DFT results

crystal	symmetry	system	theory	result
ThCr2Si2-type BaRh$_{2}$As$_{2}$	-	(101) slab, 3.8 Å slab	PET-OMAD-S (machine-learned potential)	specific surface energy 1.02 J/m²
W$_{3}$Ge$_{2}$Si$_{4}$	#12	-	PET-OMat-S (machine-learned potential)	cell volume per atom 14.3 Å^3/atom